- polar Pca2₁ ZrO2 with anion-site N at 3.12% and charge-compensating O vacancies at 1.56% of the O sites, Zr32O61N2 cell at zero stress, coherent polarization reversal along the Pbcm pathway, O ions moving across the cation planes: HSE06 on r²SCAN+rVV10 geometries theoretical band gap (at the transition state) 4.1 eV